step with initial state cyclo[C(C(CH)(CH2))CCHC(CH2)CHCH]* and final state cyclo[C(C(C)(CH2))CCHC(CH2)CHCH]* + H* on Ru (10-15) by optB88-vdW//rev-vdW-DF2 (remark: not checked against measurements) -> reaction energy (each species adsorbed separately) -0.16 eV